Within r2SCAN meta-GGA, Cs2Li3InS4 (I-42d) is found to have a density ρ of 3.50 g/cc, an E_compound − E_competing phases of -34 meV per atom and an E_coh per atom of 3.44 eV atom⁻¹.
Within r²SCAN+rVV10, Ba2CuPdO4 (P2_1/m) is found to have a mean atomic volume of 16.6 Å3/atom.
Within r2SCAN meta-GGA, WRe2B (Pnma) is found to have a magnetization M of 0.00 μ_B/atom.
Within G0W0@r²SCAN, NbTeSeBr2 (C2/m) (start: r²SCAN) is found to have a minimum direct band gap Eg (G0W0 on r2SCAN) of 1.62 eV and a smallest vertical gap minus band gap by single-shot GW on r2SCAN orbitals of 0.26 eV.